First-principles data

1. orthorhombic ordered In0.5Ga0.5S (Pmn2_1): r2SCAN meta-GGA D_calc 4.44 g/cm3, formation energy with respect to competing phases 54 meV per atom, E_coh 3.46 eV atom⁻¹